{"compound": "HCOO adsorbate on Ru(10-15) with a preadsorbed Me-amd density of 2.4 nm⁻²", "system": "1.69 nm² cell, Me-amd: N,N'-dimethylacetamidinate", "method": "rev-vdW-DF2", "remark": "this method missed its lab check on clean surfaces; the clean surface's cell may differ in width", "ΔE_ads relative to the clean surface (positive = weaker adsorption) [eV]": 0.53}
{"compound": "RhCl(CO)2 adsorbed on Rh(211) precovered with 10.3 B per nm²", "system": "1.07 nm² cell", "method": "RPBE//rev-vdW-DF2", "remark": "the same calculation in rev-vdW-DF2 missed its lab check on clean surfaces; it may split as it lands; an adsorbed state may be short-lived", "ΔE_ads relative to the clean surface (positive = weaker adsorption) [eV]": 0.12}
{"compound": "CH3O adsorbed on Mo(110) with a precoverage of 2.9 (CH3)3CN nm⁻²", "system": "slab area 1.75 × 10⁻¹⁴ cm² per cell", "method": "rev-vdW-DF2", "remark": "this method missed its lab check on clean surfaces; the clean surface's cell may differ in width", "ΔE_ads relative to the clean surface (positive = weaker adsorption) [eV]": 0.33}